First-principles data

| formula | case | theory | remark | energy relative to the polar form [meV per 5-atom cell] |
|---|---|---|---|---|
| α-In2Se3 monolayer | at -2% biaxial strain, in a form with sixfold metals and the middle anion off-centre, on the polar form's lattice | r2SCAN+rVV10 | not checked against measurements | -39.63 |
| an α-In2Se3-type monolayer of In2Te3 | in a form with sixfold metals and the middle anion centred (AbCaB), on the polar form's lattice | r2SCAN+rVV10 | not checked against measurements | 196.04 |
| α-In2Se3-structured GaInS2Se monolayer ordered S-Ga-Se-In-S from its bottom face | relative to the polar form with its fourfold metal at the bottom, polarity-reversed form, own relaxed lattice | DFT-r2SCAN | not checked against measurements | 418.52 |
| α-In2Se3-type In2O3 monolayer | in a form that is polar, but stacked as AbBaC, on its own relaxed lattice | DFT-r2SCAN | not checked against measurements | -3.55 |